CaMg2Au4Al in R-3m was studied in DFT (r2SCAN), where its interband contribution to ε_2 at 0.5 eV equals 54, its interband contribution to ε_2 at 0.75 eV equals 55, its interband contribution to ε_2 at 1 eV equals 44, its interband contribution to ε_2 at 1.25 eV equals 37, its interband contribution to ε_2 at 1.5 eV equals 25 and its interband contribution to ε_2 at 2 eV equals 16.
The 99Ru Mössbauer spectrum of HoRu2P2 in I4/mmm was studied in DFT (r2SCAN), where its Ru Mössbauer isomer shift with respect to ruthenium metal equals -0.44 mm/s, its Mössbauer quadrupole coupling of ruthenium equals 0.02 mm/s, its Ru-site V_zz equals 0.22 ×10²¹ V/m² and its quadrupole asymmetry parameter for ruthenium equals 0.00.
Within DFT (r2SCAN), La2RhZn3Ga4 in P-4m2 (remark: metallic, and in good metals electrons carry most of the heat) is found to have a B/G ratio of 2.36, a longitudinal elastic wave velocity (v_l) of 4.32 km s⁻¹, a shear wave velocity of 2.25 km s⁻¹, a Debye velocity of 2.52 km s⁻¹, a Debye temperature of 279 K and a minimum phonon thermal conductivity of 0.68 W/mK.
tetragonal Sc₃AgAl₂ in P4/mmm was studied in DFT (r2SCAN), where its elastic constant C11 equals 115 GPa, its elastic constant C12 equals 52.1 GPa, its elastic constant C13 equals 79.0 GPa, its elastic constant C33 equals 95.0 GPa, its elastic constant C44 equals 76.4 GPa and its elastic constant C66 equals 67.8 GPa.
monoclinic Dy₂Mo₃O₁₀(SeO₃)₂·H₂O in P2₁/m was studied in DFT (r2SCAN), where its electron density-of-states effective mass equals 6.6 m_e, its 300 K effective density of conduction-band states N_C equals 4.3e+20 cm^-3, its ΔE to next CB equals 0.00 eV, its effective mass of a hole (m*_h) equals 4.7 m_e, its hole DOS mass m_dh equals 4.2 m_e and its effective DOS N_v (T = 300 K) equals 2.1e+20 cm^-3.
tetragonal Ag₂AlGeS₄ in I-4 was studied in DFT (r2SCAN), where its in-plane electron effective mass m*_ab equals 1.9 m_e and its conduction-band effective mass along c equals 3.5 m_e.
Within DFT (r2SCAN), tetragonal ZrAl in P4/mmm is found to have a Zr-site V_zz of 3.60 ×10²¹ V/m², a quadrupole asymmetry parameter for zirconium of 0.00, a magnitude of the Zr quadrupole coupling constant of 15.3 MHz, a max. NQR freq. (Zr) of 4.59 MHz, an Al-site V_zz of -2.68 ×10²¹ V/m² and a quadrupole asymmetry parameter for aluminum of 0.00.
Within r²SCAN+rVV10, Ba2MnNpS5 in Cmc21 is found to have a volume per atom of 26.1 Å³ per atom.
tetragonal Zr₂AuIn in P4/mmm was studied in DFT (r2SCAN), where its energy width ΔE of the hyperbolic window equals 0.00 eV and its mean imaginary dielectric constant ε₂ due to interband transitions at wavelengths of 800 to 2500 nm equals 37.
monoclinic KBr₂Cl₆ in C2/c was studied in r²SCAN+rVV10, where its bare plasma frequency ω_pl equals 0.98 eV, its root mean square (RMS) electron velocity on the Fermi surface equals 1.52 ×10⁵ m/s, its product of electrical resistivity ρ and carrier mean free path λ equals 86.1 ×10⁻¹⁶ Ω m², its plasma frequency along the direction where it is lowest equals 0.73 eV, its largest principal plasma frequency equals 1.09 eV and its resistivity × MFP along the best axis equals 72.2 ×10⁻¹⁶ Ω m².
Within DFT (r2SCAN), orthorhombic Na₂Hg(HF₂)F₄ in Pnnm is found to have an average QTAIM charge of Na of 0.91 e, an average QTAIM charge of Hg of 1.60 e, an average QTAIM charge of H of 0.73 e and an average QTAIM charge of F of -0.69 e.
KInVCl6 in P-31c was studied in r²SCAN+U+rVV10 shifted to the HSE06 gap, where its long-wavelength refractive index equals 1.75, its ε_∞ equals 3.05, its index of refraction at 589 nm equals 1.79, its Δn (long-wavelength limit) equals 0.054, its birefringence at 589 nm equals 0.079 and its Abbe no. equals 19.
monoclinic Mg₄In₂Ga₃ in C2/m was studied in DFT (r2SCAN), where its formation enthalpy equals -0.07 eV/atom.
monoclinic Ba₂EuNbO₆ in C2/c was studied in DFT (r2SCAN), where its magnitude of the Nb quadrupole coupling constant equals 2.86 MHz and its max. NQR freq. (Nb) equals 0.452 MHz.
Within DFT (r2SCAN), rhombohedral RuPt₂Au in R-3m is found to have an optical dielectric constant (real part, 633 nm) of -19 and an imaginary part of the dielectric constant at a wavelength of 633 nm of 28.
tetragonal Mg₄HfAu₅ in P4/mmm was studied in DFT (r2SCAN), where its bare plasma frequency ω_pl equals 6.69 eV, its root mean square (RMS) electron velocity on the Fermi surface equals 9.62 ×10⁵ m/s, its product of electrical resistivity ρ and carrier mean free path λ equals 11.0 ×10⁻¹⁶ Ω m², its plasma frequency along the direction where it is lowest equals 5.96 eV, its largest principal plasma frequency equals 7.03 eV and its resistivity × MFP along the best axis equals 9.72 ×10⁻¹⁶ Ω m².
Within DFT (r2SCAN), Rb3NaCr2O8 in P-3m1 is found to have a magnitude of the Cr quadrupole coupling constant of 4.72 MHz and a max. NQR freq. (Cr) of 2.36 MHz.
tetragonal SrGeN in P4/nmm was studied in DFT (r2SCAN), where its energy width ΔE of the hyperbolic window equals 1.86 eV and its mean imaginary dielectric constant ε₂ due to interband transitions at wavelengths of 800 to 2500 nm equals 3.6.
monoclinic NaCuScTe₃ in P2₁/m was studied in r²SCAN+rVV10, where its DOS at E_F equals 0.35 per eV per atom.
Within DFT (r2SCAN), orthorhombic MnFe₂B₄ in Immm (remark: metallic, and in good metals electrons carry most of the heat) is found to have a B/G ratio of 1.37, a longitudinal elastic wave velocity (v_l) of 8.56 km s⁻¹, a shear wave velocity of 5.21 km s⁻¹, a Debye velocity of 5.75 km s⁻¹, a Debye temperature of 859 K and a minimum phonon thermal conductivity of 2.7 W/mK.
monoclinic Sc₆P₂N in P2₁/c was studied in DFT (r2SCAN), where its Sc 3d PDOS at E_F (states/eV/Sc atom) equals 0.88, its P 3p PDOS at E_F (states/eV/P atom) equals 0.056 and its N 2p PDOS at E_F (states/eV/N atom) equals 0.072.
Within DFT (r2SCAN), rhombohedral Mg₂TcGa₃ in R-3m is found to have an optical dielectric constant (real part, 633 nm) of 6.8 and an imaginary part of the dielectric constant at a wavelength of 633 nm of 17.
triclinic MoSe₄Cl in P-1 was studied in r²SCAN + spin-orbit coupling, where its energy separation of the spin-split valence bands equals 0.00 meV, its valence-band spin-splitting coefficient α equals 0.00 eV Å, its spin-orbit-induced spin splitting in the conduction band equals 0.00 meV and its linear spin-splitting coefficient of the conduction band equals 0.00 eV Å.
Within DFT (r2SCAN), cubic La₃In₅O₁₂ in Ia-3d is found to have an electron density-of-states effective mass of 0.33 m_e, a 300 K effective density of conduction-band states N_C of 4.8e+18 cm^-3, a ΔE to next CB of 1.83 eV, an effective mass of a hole (m*_h) of 7.8 m_e, a hole DOS mass m_dh of 14 m_e and an effective DOS N_v (T = 300 K) of 1.3e+21 cm^-3.
monoclinic Sr₂CaLaS₄ in P2/m was studied in r²SCAN+rVV10, where its small-sphere absorption in water over the 400–700 nm range equals 3.1 μm²/μm³ and its small-sphere absorption in water over the 700–1350 nm range equals 25 μm²/μm³.
Within r²SCAN+rVV10, monoclinic PbAlBrCl₄ in C2/m is found to have a hole DOS mass m_dh of 3.4 m_e, an effective DOS N_v (T = 300 K) of 1.6e+20 cm^-3 and an energy spacing of the two uppermost valence bands of 0.18 eV.
hexagonal Zr₄AlSnN₂ in P-6m2 was studied in DFT (r2SCAN), where its ρ × λ (worst axis) equals 25.9 ×10⁻¹⁶ Ω m².
Within DFT (r2SCAN), trigonal Ca₂MgH₆ in P-3m1 is found to have an in-plane electron effective mass m*_ab of 0.47 m_e and a conduction-band effective mass along c of 0.60 m_e.
Within r²SCAN + spin-orbit coupling, triclinic C₆H₄AgN₃O₃ in P-1 is found to have an energy separation of the spin-split valence bands of 0.00 meV, a valence-band spin-splitting coefficient α of 0.00 eV Å, a spin-orbit-induced spin splitting in the conduction band of 0.00 meV and a linear spin-splitting coefficient of the conduction band of 0.00 eV Å.
triclinic C₁₆H₁₆N₆O₁₂ in P-1 was studied in r²SCAN+rVV10 shifted to the HSE06 gap, where its long-wavelength refractive index equals 1.75, its ε_∞ equals 3.06, its index of refraction at 589 nm equals 1.80, its Δn (long-wavelength limit) equals 0.377, its birefringence at 589 nm equals 0.423 and its Abbe no. equals 20.
KCrP2SeS6 in C2 was studied in r²SCAN+rVV10 shifted to the HSE06 gap, where its long-wavelength refractive index equals 2.32, its ε_∞ equals 5.40, its index of refraction at 589 nm equals 2.46, its Δn (long-wavelength limit) equals 0.218, its birefringence at 589 nm equals 0.286 and its Abbe no. equals 12.
Within DFT (r2SCAN), monoclinic Ba₂Cu₂In in C2/c is found to have a Ba 5d PDOS at E_F (states/eV/Ba atom) of 0.69, a Cu 3d PDOS at E_F (states/eV/Cu atom) of 0.092, an In 5s PDOS at E_F (states/eV/In atom) of 0.037 and an In 5p PDOS at E_F (states/eV/In atom) of 1.13.